compound  method  remark  reaction energy (each species adsorbed separately) [eV]
the reaction CCCCC* → CCCC* + C* on Al-terminated θ-CuAl2(001)  r2SCAN+rVV10//rev-vdW-DF2  not checked against measurements; the surface itself rearranges  0.62
Ta(HBr)(NH2)Br(ads) → Ta(NH2)Br(ads) + HBr(ads) on ε-TaN(10-11) (N termination)  optB88-vdW//rev-vdW-DF2  this method puts whole depositions too far uphill  -0.45